Computed values

1. NbAs6O12 (space group R-3, No. 148): SevenNet-l3i5 (machine-learned potential) ΔHf -1.44 eV atom⁻¹
2. Hf4C2AsSe (space group P-6m2, No. 187): DFT-PBEsol average volume per atom 15.4 Å^3/atom
3. Fe3IrN (space group Pm-3m, No. 221): HSE12 maximum site-projected spin moment 3.111 μB
4. YMnGe2 (space group Cmcm): DFT-PBEsol (remark: not the ground state) K0 98 GPa